PBEsol on r2SCAN+rVV10 geometries predicts that an unsupported orthorhombic TiO2(100) film (α-PbO2 type, Pbcn, 10 cation layers) (pristine surface, indexed using lattice parameters 4.5, 5.5 and 4.9 Å) (remark: not checked against measurements; these methods wrongly put other TiO2 phases below rutile) has an energy relative to bulk rutile (P42/mnm) of 194.5 meV per cation and a parent-crystal energy referenced to the bulk P42/mnm rutile phase of -23.0 meV per cation.